PF3 (space group Ama2) (at 4 GPa) was studied in rev-vdW-DF2 (remark: doubtful), where its mean electron effective mass equals 2.24 m_e.
Within MS1, C6H12N3OP (space group R3m) (at 2 GPa) is found to have a mean electron effective mass of 1.00 m_e.
Zn3In2Se6 (space group R3) (+2.25% strain along [11-20], no Poisson relaxation) was studied in hybrid DFT (HSE06), where its mean electron effective mass equals 0.15 m_e.
NaLa2TaO6 (space group P2_1/c) was studied in mTASK, where its mean electron effective mass equals 2.82 m_e.
CH3Cl3Sn (space group Pnma) (at 2 GPa) was studied in DFT (LDA), where its mean electron effective mass equals 0.64 m_e.
Within DFT (PBEsol), CsTaSb2O8 (space group C2/m) is found to have a mean electron effective mass of 0.88 m_e.
Ga4Al3As7 (space group R3) (at 4 GPa) was studied in LAK (remark: doubtful: the result may owe much to the strain of another method's geometry), where its mean electron effective mass equals 0.38 m_e.
C5N4 (space group R3c) (+3% (11-20) biaxial strain) was studied in PBEsol+D3(BJ) (remark: doubtful), where its mean electron effective mass equals 5.01 m_e.
Within PBEsol+D3, ordered NaMgAs0.5P0.5 (space group P-4m2) is found to have a mean electron effective mass of 0.11 m_e.
Within DFT (r2SCAN), CuAlTe2 (space group P4_2/m) is found to have a mean electron effective mass of 0.57 m_e.
Within DFT (r2SCAN), Rb2CdSnTe4 (space group I-42m) is found to have a mean electron effective mass of 0.36 m_e.
Within GLLB-SC, AgBC4N4 (space group P-43m) (at 6 GPa) (remark: doubtful: the differences between the cells may be largely numerical noise or rounding) is found to have a mean electron effective mass of 2.75 m_e.
Within DFT (LDA), CdI2-type NiO2 (+1.6% strain along [1-100], no Poisson relaxation) (remark: doubtful: it relaxed to a cell whose proportions differ from the given one's by over 8%) is found to have a mean electron effective mass of 0.73 m_e.
Within DFT (r2SCAN), CaSc2HfO6 (space group P4/mmm) is found to have a mean electron effective mass of 0.69 m_e.
KAg2PSe4 (space group I222) was studied in MGGAC, where its mean electron effective mass equals 0.73 m_e.
C3H5NSe2 (space group P-1) was studied in rVV10 (remark: doubtful), where its mean electron effective mass equals 1.62 m_e.